Simulation summary

La2Pd2Zn (space group P4/mbm) by DFT-r2SCAN -> La-5d N(E_F) per eV per La atom 0.88, La-4f N(E_F) per eV per La atom 0.090, Pd-4d N(E_F) per eV per Pd atom 0.087, Zn-3d N(E_F) per eV per Zn atom 0.005
Na3Sr2YbSb2As (space group Amm2) by r²SCAN+rVV10 -> Yb 5d electron count per atom (filled states) 1.5, Yb 4f electron count per atom (filled states) 13.9, centroid of the occupied Yb 4f PDOS (E_VBM = 0) -0.08 eV, Sb 5s electron count per atom (filled states) 1.6, centroid of the occupied Sb 5s PDOS (E_VBM = 0) -9.43 eV, Sb 5p electron count per atom (filled states) 4.6
C14H10O2 (space group P-1) by r²SCAN+rVV10 -> average volume per atom 9.1 Å³ per atom
MnRh2Ir5 (space group I4/mmm) by DFT-r2SCAN -> abs. cross section per particle volume (small sphere in water, 400–700 nm) 7.3 μm²/μm³, abs. cross section per particle volume (small sphere in water, 700–1350 nm) 2.0 μm²/μm³
CsBeMnSe3 (space group Cmcm) by r²SCAN+rVV10 -> plasma energy 1.92 eV, rms band velocity at the Fermi level 3.07 ×10⁵ m/s, interconnect figure of merit ρλ 48.9 ×10⁻¹⁶ Ω m², lowest plasma frequency ω_p 0.47 eV, largest principal plasma frequency 2.50 eV, ρλ product along the best axis 31.7 ×10⁻¹⁶ Ω m²
Ca2Zr2BiSb (space group P4mm) by r²SCAN+rVV10 (remark: metallic, and in good metals electrons carry most of the heat) -> Pugh's ductility index (B/G) 1.69, v_l 4.32 km/s, shear wave velocity 2.48 km/s, Debye sound velocity v_D 2.75 km/s, Θ_D 273 K, minimum lattice thermal conductivity κ_min 0.57 W/m·K
NiPd2F8 (space group C2/m) by r²SCAN+U -> effective electron mass in the c direction 0.76 m₀, electron effective mass perpendicular to the bc plane 8.5 m₀, electron effective mass m_e* along the b direction 41 m₀
MnFeGa (space group Pnma) by DFT-r2SCAN -> d(log moment)/d(log volume) 0.65, modulus of hydrostatic compression 126 GPa
C7H5Br2O2Re (space group P21/m) by r²SCAN+SOC -> spin-splitting energy ΔE (VB) 0.00 meV, linear-in-k valence-band spin-splitting parameter 0.00 eV Å, conduction-band spin splitting 0.00 meV, spin-splitting strength α in the conduction band 0.00 eV Å
Mg16GaAl12 (space group R3m) by DFT-r2SCAN -> density of states at the Fermi level 0.35 per eV per atom
C10H14N4O2 (space group Cc) by r²SCAN+rVV10 -> effective hole mass parallel to a 3.9 m₀, out-of-plane hole effective mass (⊥ ab) 14 m₀, hole effective mass along the b axis 18 m₀
SrCu3Ga (space group Imma) by DFT-r2SCAN -> average volume per atom 18.9 Å³ per atom
Hf3Au2In3 (space group P-62m) by DFT-r2SCAN -> Hf-5d N(E_F) per eV per Hf atom 1.04, Au-5d N(E_F) per eV per Au atom 0.16, In-5s N(E_F) per eV per In atom 0.029, In-5p N(E_F) per eV per In atom 0.19
Li2GaAlSi2O8·2H2O (space group P21) by DFT-r2SCAN -> mean atoms-in-molecules (AIM) basin volume for Li 3.0 Å^3, mean atoms-in-molecules (AIM) basin volume for Ga 8.7 Å^3, mean atoms-in-molecules (AIM) basin volume for Al 3.5 Å^3, mean atoms-in-molecules (AIM) basin volume for H 2.4 Å^3, mean atoms-in-molecules (AIM) basin volume for Si 2.8 Å^3, mean atoms-in-molecules (AIM) basin volume for O 18.1 Å^3
C10H14F6N2O4V2 (space group P-1) by r²SCAN+rVV10 -> V_zz(N) 1.99 ×10²¹ V/m², nitrogen electric field gradient (EFG) asymmetry parameter 0.77, absolute value of the nuclear quadrupole coupling constant of nitrogen 0.984 MHz, position of the highest-frequency peak in the nitrogen NQR spectrum 0.929 MHz, V_zz(V) 3.92 ×10²¹ V/m², vanadium electric field gradient (EFG) asymmetry parameter 0.37
NbFeRh6 (space group P4/mmm) by DFT-r2SCAN -> bulk modulus B 259 GPa